With LDA, we obtain for Hf<sub>2</sub>SiGeS<sub>2</sub> (P-4m2) an energy of mixing from HfSiS and HfGeS in the P4/nmm structure of 4.635 meV/atom.

Calculations on Hf<sub>4</sub>SiGe<sub>3</sub>S<sub>4</sub> (I-42m) with LDA yield an energy of mixing from HfSiS and HfGeS in the P4/nmm structure of 2.964 meV/atom.